First-principles data

Compound  System  Method  Remark  Reaction energy (electronic) [eV]  Gibbs free energy change at 200 °C for gaseous reactants and products each at 1 bar [eV]  Gibbs free energy change at 300 °C for gaseous reactants and products each at 1 bar [eV]  Gibbs free energy change at 400 °C for gaseous reactants and products each at 1 bar [eV]
reaction Ti(C6H6)2(g) + 2 SiH3CH3(g) → TiSi2(s) + 7/3 C6H6(g) + 5 H2(g)  -  optB88-vdW//rev-vdW-DF2  this method missed its lab check, putting depositions too far uphill  -0.04  -2.64  -3.09  -3.56
the reaction Ir(Me-amd)(CO)2(g) → Ir(s) + 1/2 CH3CHNCH3(g) + 1/2 CH3NCCH2(g) + CH2NH(g) + 2 CO(g)  Me-amd: N,N'-dimethylacetamidinate  r2SCAN+rVV10//rev-vdW-DF2  this method missed its lab check, putting depositions too far uphill  3.29  0.91  0.47  0.04
reaction MoH2Cp2(g) + Si2H6(g) → MoSi2(s) + CpH(g) + 5/2 C2H2(g) + 7/2 H2(g)  -  optB88-vdW//rev-vdW-DF2  this method missed its lab check, putting depositions too far uphill  3.76  0.20  -0.48  -1.16
overall ALD reaction RuO4(g) + 4 CH3OH(g) → Ru(s) + 4 HCHO(g) + 4 H2O(g)  -  r2SCAN+rVV10//rev-vdW-DF2  this method missed its lab check, putting depositions too far uphill  -1.86  -4.33  -4.77  -5.21
reaction Rh(CH2CHCHCH2)Cp(g) + 9/2 N2H4(g) → Rh(s) + 9 HCN(g) + 10 H2(g)  -  rev-vdW-DF2  this method missed its lab check, putting depositions too far uphill  9.46  -2.31  -4.20  -6.12
the reaction NiCp2(g) + 2 SiH3N(CH3)2(g) → NiSi2(s) + 2 CpH(g) + 2 HN(CH3)2(g) + H2(g)  -  rev-vdW-DF2  this method missed its lab check, putting depositions too far uphill  -1.81  -2.74  -2.97  -3.20
overall ALD reaction Mo(CH2CHCH2)4(g) + 2 CH3CH(CH3)OH(g) → Mo(s) + 2 CH3C(CH3)O(g) + 4 CH3CHCH2(g)  -  optB88-vdW//rev-vdW-DF2  this method missed its lab check, putting depositions too far uphill  -0.65  -4.00  -4.63  -5.26
the reaction 1/2 Co2(CO)8(g) + 4 SiH2I2(g) → CoSi2(s) + 2 SiI4(g) + 4 CO(g) + 4 H2(g)  -  r2SCAN+rVV10//rev-vdW-DF2  this method missed its lab check, putting depositions too far uphill  1.67  -1.67  -2.29  -2.92
the reaction TaI5(g) + 13/12 Si3H8(g) → TaSi2(s) + 5/4 SiI4(g) + 13/3 H2(g)  -  rev-vdW-DF2  this method missed its lab check, putting depositions too far uphill  -1.93  -3.66  -3.98  -4.30
reaction 5 Al(C2H5)3(g) + TaF5(g) → Ta(s) + 5 Al(C2H5)2F(g) + 5/2 C2H4(g) + 5/2 C2H6(g)  -  r2SCAN+rVV10//rev-vdW-DF2  this method missed its lab check, putting depositions too far uphill  -1.13  -3.93  -4.50  -5.04
reaction 2/3 Ru3(CO)12(g) + 3 SiH4(g) → Ru2Si3(s) + 8 CO(g) + 6 H2(g)  -  RPBE//rev-vdW-DF2  this method missed its lab check, putting depositions too far uphill  2.51  -4.62  -5.96  -7.30
reaction RhCp(CO)2(g) → Rh(s) + 19/4 C(s) + CO2(g) + 5/4 CH4(g)  -  RPBE//rev-vdW-DF2  this method missed its lab check, putting depositions too far uphill  -2.49  -2.91  -3.00  -3.07